Simulation summary

Task: estimate the HSE result for B on Al's site next to a vacancy of N in wurtzite AlN (P63mc) (charge +2, spin 1/2, about Cs symmetry, nucleus: Al with 3 N at 1.84 to 1.85 Å, with the most spin, mean of 2 alike) (remark: the isotropic part lacks core polarization).
Answer: a_iso(²⁷Al) 97.9 MHz and ²⁷Al dipolar hyperfine coupling b (A∥ = a_iso + 2b) 16.3 MHz

Q: What does HSE give for the (N_{O} + Cu_{i}) complex in α-Al2O3 (R-3c, No. 167) (charge +1, spin 1/2, about C1 symmetry, nucleus: Al with 5 O at 1.87 to 1.98 Å and 1 N at 1.99 Å, 3.6 Å from the atom with the most spin) (remark: the isotropic part lacks core polarization)?
A: The a_iso(²⁷Al) is 16.7 MHz and the ²⁷Al dipolar hyperfine coupling b (A∥ = a_iso + 2b) is 2.03 MHz.